N/Ti-terminated TiN(100) with adsorbed CH2NH2
functional: rev-vdW-DF2
remark: this method missed its lab check
formation energy (against CH4(g), NH3(g) and H2(g)): 0.86 eV

complexation of aqueous [HfF3(OH)(H2O)2] by HF to form [HfF4(H2O)2] with loss of H2O
functional: ωB97M-V/SMD//B3LYP-D4 with 12 explicit outer waters plus a DLPNO-CCSD(T) correction found without them
remark: not checked against measurements, and ωB97M-V/SMD's mean absolute error on binding constants is 1.8 log units
log10 of the equilibrium constant at 25 °C: 4.4

clean molybdenum (110) surface, pinacolborane adsorbed, 1.12 nm² cell
functional: RPBE//r2SCAN+rVV10
remark: not checked against measurements
molecular adsorption energy (negative if bound): -0.33 eV

low-density amorphous InGaZnO4 (4.75 g/cm³), O atom (bonded to 2 Ga and 1 Zn; 3.80 Å from the defect) at an O vacancy (charge +2; the missing O was bonded to 2 In, 1 Ga and 1 Zn; nearest metals Ga at 2.1 Å, In at 2.2 Å, In at 2.7 Å, Zn at 2.9 Å and Ga at 3.1 Å)
functional: HSE06 on r2SCAN geometries
remark: such values missed their lab check; a learned potential made the glass; includes a lasting rearrangement of the glass
quadrupole coupling C_Q of ¹⁷O: 5.56 MHz

SrCu4As2 [R-3m], r2SCAN structure
functional: HSE06 + Boltzmann transport with a constant relaxation time
remark: the same calculation in r2SCAN missed its lab check on Hall coefficients for a constant mean free path
ordinary weak-field Hall coefficient at 295 K (negative if electron-like) (field along a): -14.5 ×10⁻¹⁰ m³/C
ordinary weak-field Hall coefficient at 295 K (negative if electron-like) (field along c): 36.6 ×10⁻¹⁰ m³/C
ordinary weak-field Hall coefficient at 295 K (negative if electron-like) (averaged over directions): 2.55 ×10⁻¹⁰ m³/C

reaction of the silicon oxynitride model cluster Si(OSiH3)2(NH2)-OSiH3 with HF in water to break the Si–O bond, 3 further explicit waters, etchant at 1 mol/L, an alternative to the lowest path found, associative path
functional: r2SCAN-D4/SMD//B3LYP-D4
remark: this method missed its lab check; the vibrations don't confirm a saddle
Gibbs energy barrier at 25 °C (largest rise from the reactants or any minimum reached first): 33.2 kJ/mol

amorphous phase of In-Ga-Zn-O with 3:1:2 cation stoichiometry, Ga atom (neighbours O at 1.89, 1.92, 1.95, 2.00 and 2.11 Å; nearest metal Zn at 2.81 Å; 4.25 Å from the defect) at interstitial H (charge 0; as H on metal; nearest metals Zn at 1.7 Å, Zn at 1.9 Å, Zn at 2.7 Å, In at 3.0 Å and Zn at 3.1 Å)
functional: HSE06 on r2SCAN geometries
remark: a learned potential made the glass; the structure isn't a minimum in HSE06; this form is never the stable one in HSE06
net s spin on the atom (in its PAW sphere): 0.001 electrons
net p spin on the atom (in its PAW sphere): 0.003 electrons
net d spin on the atom (in its PAW sphere): 0.002 electrons

TiCp adsorbed on Al-terminated Al3Ti(110)
functional: rev-vdW-DF2
shortest bond from adsorbate Ti to surface Al: 2.65 Å
longest Ti-C bond length within the adsorbate: 2.38 Å
longest C-C bond length within the adsorbate: 1.43 Å

aqueous conversion of [Ti(NO2)(OH)3(H2O)] (distorted octahedral, singlet, ligand bound by 2 O) to [TiO(NO2)(OH)(H2O)3] (octahedral, singlet, ligand bound by 1 O), balanced by liquid water; ligand, in any protonation state: nitrite
functional: PBE0-D3(BJ)/SMD//B3LYP-D4 with no outer waters
remark: not checked against measurements
standard Gibbs energy change at 25 °C: 24.3 kJ/mol

addition MoO2F2(g) + H2(g) → MoH(O)(OH)F2(g)
functional: transition-state theory with Eckart tunneling on ωB97M-V//ωB97X-D3(BJ)
remark: not checked against measurements; may be far slower at low pressure
log10 of the rate constant in cm³ molecule⁻¹ s⁻¹ (100 °C, high-pressure limit): -33.4
log10 of the rate constant in cm³ molecule⁻¹ s⁻¹ (200 °C, high-pressure limit): -29.1
log10 of the rate constant in cm³ molecule⁻¹ s⁻¹ (300 °C, high-pressure limit): -26.1
log10 of the rate constant in cm³ molecule⁻¹ s⁻¹ (400 °C, high-pressure limit): -24.0

WCl5 + CH3Cl abstraction channel of the gas-phase WCl6 + CH3 reaction
functional: transition-state theory with Eckart tunneling on r2SCAN-D4//ωB97X-D3(BJ)
remark: not checked against measurements; overstated, as the saddle lies below the reactants; strong spin-orbit coupling is left out
log10 of the rate constant in cm³ molecule⁻¹ s⁻¹ (100 °C, high-pressure limit): -10.0
log10 of the rate constant in cm³ molecule⁻¹ s⁻¹ (200 °C, high-pressure limit): -10.2
log10 of the rate constant in cm³ molecule⁻¹ s⁻¹ (300 °C, high-pressure limit): -10.3
log10 of the rate constant in cm³ molecule⁻¹ s⁻¹ (400 °C, high-pressure limit): -10.4

m-HfO2 (P21/c), clamped to the polar phase's (111) plane at -3% biaxial strain, in its own lowest orientation
functional: HSE06 on r2SCAN+rVV10 geometries
remark: not checked against measurements; the monoclinic phase is strongly distorted
highest filled level relative to the polar Pca21 film's (aligned at the anions): -0.11 eV
lowest empty level relative to the polar Pca21 film's (aligned at the anions): 0.00 eV

orthorhombic Pca2_1 ZrO2 with Y and Ce on 6.25% and 3.12% of the cation sites and compensating V_O on 1.56% of the O sites, stress-free, one quasi-random Zr29Y2CeO63 cell, uniform polarization reversal with the polar and spacer layers swapping roles
functional: HSE06 on r2SCAN+rVV10 geometries
remark: not checked against measurements
switching barrier: 30.9 meV per formula unit

ClF3 adsorbed on 4H-SiC(0001) with monolayer H termination of the top Si atoms, coverage 1.02 per nm², intact
functional: r2SCAN+rVV10
remark: at best metastable, as a reacted form is lower in r2SCAN+rVV10
net Bader charge on the adsorbate: -0.10 e
vacuum level shift on adsorption: 0.44 eV

Cd interstitial in hydrogenated amorphous silicon carbonitride (a-SiCN:H, 39 at.% H), mean over cells' lowest sites
functional: DD-PBE0 on r2SCAN geometries
remark: not checked against measurements; the glass is a bond-switching model
transition level above valence band (+2/0): 1.83 eV

amorphous phase of In-Ga-Zn-O with 1:4:1 cation stoichiometry, Ga atom (bonded to 4 O; to 5 O without the defect; 3.41 Å from the defect) at an O vacancy holding one H (charge +1; as H on metal; the missing O was bonded to 1 In and 2 Ga; nearest metals Ga at 1.7 Å, Ga at 1.9 Å, In at 2.2 Å, Ga at 3.4 Å and In at 3.4 Å)
functional: LAK on r2SCAN geometries
remark: such values missed their lab check; a learned potential made the glass
quadrupole coupling C_Q of ⁷¹Ga: 15.5 MHz

Pt3Bi2S2 [I213], r2SCAN structure
functional: HSE06 + Boltzmann transport with a constant mean free path
remark: not checked against measurements
transverse orbital magnetoresistance Δρ/ρ (averaged over three axes, with field times mean free path at 100 T nm): 1.3 %
transverse orbital magnetoresistance Δρ/ρ (averaged over three axes, with field times mean free path at 1000 T nm): 50 %
longitudinal orbital magnetoresistance Δρ/ρ (averaged over three axes, with field times mean free path at 100 T nm): 0.69 %
longitudinal orbital magnetoresistance Δρ/ρ (averaged over three axes, with field times mean free path at 1000 T nm): 24 %

interstitial H at the Σ3 (111)[1-10] symmetric tilt grain boundary in CsCl-type NiAl, 1.76 solute atoms per nm²
functional: r2SCAN + Landauer transport
remark: this method missed its lab check on pure metals' clean boundaries; may not be converged
specific resistance added to the clean boundary's: 0.006 fΩ m²
specific resistance: 0.705 fΩ m²
mean electron reflection probability: 43.2 %
Landauer conductance per area: 0.6132 ×10¹⁵ S/m²

clean tungsten (110) surface, reaction HfCl4 → HfCl3* + Cl* at a full inhibitor layer of dichlorodimethylsilane (bound by SiMe2Cl2 → SiC2H6* + 2 Cl*; 2.0 per nm²), less one molecule per cell,, 1.48 nm² cell, gas at 10 Pa
functional: transition-state theory on rev-vdW-DF2//r2SCAN+rVV10
remark: not checked against measurements; from a constrained structure, not a true saddle; the inhibitors move aside, over an unknown barrier; with estimated vibrations
Arrhenius activation energy of the reaction from the adsorbed state (250 °C): 0.26 eV
log10 of the rate constant of the reaction from the adsorbed state in s⁻¹ (250 °C): 10.6
log10 of the reverse rate constant in s⁻¹ (250 °C): 12.0
log10 of the forward rate per site in s⁻¹, ignoring the reverse reaction (250 °C): 4.1

calcium- and zirconium-codoped wurtzite GaN, with 16.7% and 16.7% of cation sites occupied, respectively, stress-free, one quasi-random Ga32Ca8Zr8N48 cell
functional: DFT (LDA)
remark: not checked against measurements
static permittivity perpendicular to c (at fixed strain): 11.94
static permittivity along c (at fixed strain): 14.66

gas-phase dissociative ionization e⁻ + IrCp(N2) → Ir(N2)⁺ + Cp + 2 e⁻
functional: ωB97M-V//ωB97X-D3(BJ)
remark: not checked against measurements; far from the other functionals
thermochemical threshold energy at 0 K: 11.49 eV

gaseous GeMe3(SiMe3), name: trimethyl(trimethylsilyl)germane
functional: PBE0-D3(BJ)//ωB97X-D3(BJ)
remark: not checked against measurements
vertical ionization energy: 8.39 eV
adiabatic ionization energy: 7.57 eV

fourth transition state in the aqueous cleavage of the Ge-O bond of GeCl(OH)2-OGeH3 (a cluster model of GeO2) by F⁻, 3 further explicit waters, etchant at 1 mol/L, associative path; at this point: Ge-O breaks
functional: ωB97M-V/SMD//B3LYP-D4
Ge-O Wiberg bond order (bond to the leaving group): 0.16
intrinsic atomic orbital charge on the central Ge: 1.62 e
intrinsic atomic orbital charge on the leaving O: -0.83 e

the gas-phase reaction Al(tBu)3 + H2O → Al(tBu)2(OH) + isobutane
functional: transition-state theory on ωB97M(2)//PBE0-D3(BJ)
remark: not checked against measurements; the reactants first form a complex; the barrier from the reactants' complex may be much higher
log10 of the rate per molecule in s⁻¹ under 100 Pa of the co-reactant (200 °C): 3.3
log10 of the rate per molecule in s⁻¹ under 100 Pa of the co-reactant (300 °C): 3.1
log10 of the rate per molecule in s⁻¹ under 100 Pa of the co-reactant (400 °C): 3.0